Calculated properties

The reaction AlH3(NMe3) → AlH2(NMe3)* + H* (AlH3(NMe3) = trihydrido(trimethylamine)aluminium) on clean Ru(0001) surface (1.01 nm² cell, gas at 10 Pa) was studied in transition-state theory on optB88-vdW//r2SCAN+rVV10 (remark: r2SCAN+rVV10 missed its lab check on sticking probabilities; assumes that the H is carried off), where its base-10 logarithm of the per-site net rate in s⁻¹ at 150 °C, assuming no competing reactions equals 4.4, its base-10 logarithm of the per-site net rate in s⁻¹ at 250 °C, assuming no competing reactions equals 4.4, its base-10 logarithm of the per-site net rate in s⁻¹ at 350 °C, assuming no competing reactions equals 4.3 and its base-10 logarithm of the per-site net rate in s⁻¹ at 450 °C, assuming no competing reactions equals 4.3.
the gas-phase dissociative electron attachment e⁻ + SbS → Sb⁻ + S was studied in B2GP-PLYP-D3(BJ)//ωB97X-D3(BJ) (remark: not checked against measurements), where its thermodynamic threshold energy at 0 K equals 2.62 eV.
Within ωB97M-V//r2SCAN+rVV10, SiH2Cl2 adsorbed on the clean InP(110) surface (coverage 0.68 per nm², reacted: split into SiH2Cl (on P) and Cl (on In), 1 Si-Cl bond opened) (remark: the same calculation in r2SCAN+rVV10 missed its lab check; other products may be lower) is found to have an E_ads for reactive adsorption from the gas phase (negative if exothermic) of -1.40 eV.
Within transition-state theory on r2SCAN+rVV10 (no better than guessing on published processes), the initial uptake of bis(ethylcyclopentadienyl)ruthenium after the inhibitor benzenethiol (100 Pa; a full layer wherever it stays) on bare Ru(0001) versus methylated amorphous SiO2 (a model of SiOCH), with 2.8 Si-CH3 and 1.4 OH per nm² (precursor at 10 Pa) (remark: this method missed its lab check on sticking probabilities; first steps on ideal surfaces, not a film's selectivity; one patch of a glass that a learned potential made; the limits are for a further step that takes 1 s or no time; the slab may have a lower form; this approach missed its lab check on selectivity; uptake on Ru(0001) is rough; uptake on SiOCH may be too high) is found to have a lower bound on the uptake rate on Ru(0001) relative to that on SiOCH at 150 °C, as log10 of -14.0, a lower bound on the uptake rate on Ru(0001) relative to that on SiOCH at 250 °C, as log10 of -9.1, a lower bound on the uptake rate on Ru(0001) relative to that on SiOCH at 350 °C, as log10 of -8.5, an upper estimate of log10 of the uptake rate on Ru(0001) relative to SiOCH at 150 °C of -3.0, an upper estimate of log10 of the uptake rate on Ru(0001) relative to SiOCH at 250 °C of -3.3 and an upper estimate of log10 of the uptake rate on Ru(0001) relative to SiOCH at 350 °C of -3.7.